B4PAsSb2 in Amm2
functional: LDA
me*: 0.31 m0

Bi2AsSeS in C2/m
functional: r2SCAN
remark: doubtful
me*: 0.20 m0

K4HCl2Br in P2/m
functional: PBEsol
remark: doubtful
me*: 0.91 m0

MoSnS4 in I-4
functional: PBEsol
remark: doubtful: the gap is so narrow that the bands may be inverted
me*: 0.46 m0

NaCu3O2 in P2
functional: r2SCAN
me*: 1.47 m0

ordered CuIn0.5Al0.5S1.5Se0.5 in P1
functional: LDA
me*: 0.12 m0

CsAcSeTe in R3m
functional: BEEF-vdW
me*: 0.54 m0

Cs4ZnAs2 in R-3m
functional: mBJ
me*: 0.38 m0

LaBrI2 in P21/m
functional: vdW-DF-cx
me*: 1.67 m0

AuAlS2 in R-3m
functional: PBEsol
me*: 0.29 m0

MgHg2ZnS4 in P3m1
functional: r2SCAN
me*: 0.12 m0

Au2HgSiS4 in I-42m
functional: HISS+SOC
me*: 0.17 m0